Simulation summary

Q: What does PBEsol give for Pb on the Cu site in La2Cu2O5 in Pbam, orthorhombic (on 1 of 8 sublattice sites)?
A: The DOS near EF (about ±0.4 eV) is 0.225 states/eV per atom.